tungsten on the gallium site with added hydrogen near the interface of a-HfO₂ on a-InGa₃Zn₂O₈, d_int = 1.5 Å (in a-InGa₃Zn₂O₈, from interface #1) by r2SCAN meta-GGA (remark: one site in one model; includes a wider rearrangement of the stack; not checked against measurements) => EB, positive when bound, relative to interstitial H 4.9 Å deep in amorphous InGa₃Zn₂O₈, EF = E_VBM of amorphous InGa₃Zn₂O₈ 0.54 eV, H dissociation energy to interstitial H 4.9 Å into a-InGa₃Zn₂O₈, EF at the CBM of a-InGa₃Zn₂O₈ 0.54 eV